ScGa$_{2}$Al$_{2}$N$_{5}$ (R3m, no. 160), at p = 10 GPa / DFT-PBE / reciprocal of the direction-averaged inverse hole effective mass 0.665 mₑ
ScTaCl$_{8}$ (P2, no. 3) / DFT (LDA) / conduction-band effective mass 2.38 mₑ